Simulation summary

According to r2SCAN+rVV10, Ni(111) on LiYF4(112) (scheelite structure) has an interface spacing of 1.99 Å. According to r²SCAN, interfacial Cl_i in GeO₂/Ge(111) (1.79×10¹⁴ per cm²) (remark: another sort of site lies lower; a nearly equal site gives another shift; energies inside the insulator are largely the cost of charging the slab; an idealized interface; this method failed its lab check) has an energy change on moving the impurity from the main interface site to a substitutional site in the germanium interior of 1.63 eV, a ΔE (interstitial in Ge bulk minus main interface site) of 1.75 eV, an energy change on moving from the main interface site to an interstitial site in the interface of 0.00 eV, an interfacial substitutional (O site) energy offset from the main interface site of -0.32 eV, an interstitial energy in the GeO₂ interior with respect to the main interface site of 1.30 eV and an energy for O-site substitution in the GeO₂ interior with respect to the main interfacial site of 0.47 eV. At the r2SCAN+rVV10 level, TiN (001) on top of La₂SiO₅ (100) (remark: this method failed a lab check: a work of adhesion's change between two substrates) shows a work of interfacial separation per unit area of 1.16 J/m2, an interfacial work of adhesion (bounded above by 2γ of the metal) of 1.16 J/m2 and an equilibrium wetting angle θeq of 111 degrees. According to r2SCAN+rVV10 with HSE06 band edges, Fm3̄m MgO (100)/Fm3̄m SrO (100) has a VBO (film relative to the substrate) of -0.55 eV and a CBO (film relative to the substrate) of 1.37 eV. According to HSE, F4̄3m CdS (110)/F4̄3m CdSe (110) has a VBO (film relative to the substrate) of -0.60 eV. At the r2SCAN+rVV10 level, Au(111) on Hf-ended SrHfO3(101) (orthorhombic perovskite structure) shows an interface spacing of 2.31 Å. At the HSE06 with spin–orbit coupling level, the Ge–Ge₀.₅₉₃₇₅Si₀.₄₀₆₂₅ heterointerface on Ge(001) shows a CBO (second layer relative to the first layer) of -0.243 eV, a VBO (first layer relative to the second layer) of 0.238 eV, a theoretical energy gap of the first layer of 0.716 eV and a theoretical energy gap of the second layer of 0.710 eV. At the r2SCAN+rVV10 with HSE06 band edges level, P2₁/c TlAsS₂ (001) with an I4/mmm WSi₂ (101) overlayer (remark: this method failed a lab check: a barrier's change between two metals on one substrate) shows a Schottky barrier Φn of 0.95 eV and a Schottky barrier Φp of 1.20 eV. According to r²SCAN, largely disordered NbTl on amorphous HfSiO4 with 7 O/nm² between them (remark: a learned potential made the glass; this method failed its lab check) has an effective work function (EWF) of 4.705 eV. According to r2SCAN+rVV10, the Pm3̄m FeCo (110)/Im3̄m Nb (110) interface has an interface separation energy of 4.80 J/m2, a minimum atom–atom distance between film and substrate of 2.61 Å and a contact potential difference (CPD) of 0.26 eV. At the r2SCAN+rVV10 with HSE06 band edges level, Pnnm CaCl₂ (110)/R3̄m KSmS₂ (101̄4) (remark: 4f levels left out) shows a VBO (film relative to the substrate) of -2.09 eV and a CBO (film relative to the substrate) of 1.86 eV. At the r²SCAN level, a-HfO₂ with a crystalline TiZrC₂ metal gate, interfacial oxygen 4.5 nm⁻² (remark: a learned potential made the glass) shows a vacuum WF of the gate electrode with the dielectric removed of 4.779 eV.